DFT results

Cu2Al2Se3S (space group Pm, no. 6) by HSE06 hybrid DFT (remark: doubtful: it includes the strain energy of another functional's geometry) => energy of mixing from CuAlSe2 and CuAlS2 in the P42/m structure 0.809 meV/atom